Simulation summary

Calculations on the gas-phase dissociative electron attachment e⁻ + HfCl(NMe2) → HfCl⁻ + NMe2 with PBE0-D3(BJ)//ωB97X-D3(BJ) (remark: not checked against measurements; the spin-orbit correction may lower a closed shell slightly too much) yield a thermochemical threshold energy at 0 K of 3.49 eV.